First-principles data

formula	method	remark	result
one sodium atom adsorbed on the bare (001) face of β-phase Mo2N	r2SCAN+rVV10	this method missed its lab check on barriers; the slab's magnetism may be an artefact	minimum activation energy for surface diffusion by hopping 0.137 eV
lone nickel adatom on monolayer WS2	HSE06//r2SCAN+rVV10	the same calculation in r2SCAN+rVV10 missed its lab check on barriers	minimum activation energy for surface diffusion by hopping 0.855 eV
Co adatom on pseudomorphic 2 ML Al/Ru(0001)	r2SCAN+rVV10	not checked against measurements; the adatom is metastable, as it's lower once it enters or rearranges the surface; the added element's arrangement is assumed	minimum activation energy for surface diffusion by hopping 0.171 eV; Ea for exchange with a surface atom 0.000 eV
a single Mn adatom on Cu(111) under 3% of biaxial tension	GGA-PBEsol	not checked against measurements	minimum activation energy for surface diffusion by hopping 0.030 eV
lone W adatom on the Pb-alloyed Ta(110) surface, with Pb in 25% of top-layer sites	RPBE	not checked against measurements; the adatom is metastable, as it's lower once it enters or rearranges the surface; the added element's arrangement is assumed	minimum activation energy for surface diffusion by hopping 1.436 eV
a single Na adatom on bare GaN(10-10)	rev-vdW-DF2	the same calculation in r2SCAN+rVV10 missed its lab check on barriers	minimum activation energy for surface diffusion by hopping 0.114 eV; hopping diffusion barrier along the second easiest direction 0.829 eV
one adsorbed Si atom on an W(211) substrate	r2SCAN+rVV10	this method missed its lab check on barriers; the program warned about an electronic state; the slab's magnetism may be an artefact	minimum activation energy for surface diffusion by hopping 0.649 eV; hopping diffusion barrier along the second easiest direction 1.862 eV; Ea for exchange with a surface atom 2.464 eV
one In atom adsorbed on Si(111) with each topmost Si atom capped by a single Cl	r2SCAN+rVV10	this method missed its lab check on barriers; may depend on the cell and k-mesh	minimum activation energy for surface diffusion by hopping 0.125 eV
one adsorbed Bi atom on an Ag(100) substrate	GGA-PBEsol	the same calculation in r2SCAN+rVV10 missed its lab check on barriers	minimum activation energy for surface diffusion by hopping 0.684 eV; Ea for exchange with a surface atom 0.780 eV
Cu adatom on graphene, biaxial tensile strain ε = 1.5%, single-adatom limit	rev-vdW-DF2	the same calculation in r2SCAN+rVV10 missed its lab check on barriers	minimum activation energy for surface diffusion by hopping 0.005 eV
single Mn atom adsorbed on the Rh(111) surface at a biaxial tensile strain of 1.5%	RPBE	not checked against measurements	minimum activation energy for surface diffusion by hopping 0.122 eV
W adatom on pseudomorphic 2 ML Ru/Pt(111)	RPBE	not checked against measurements; the added element's arrangement is assumed	minimum activation energy for surface diffusion by hopping 0.586 eV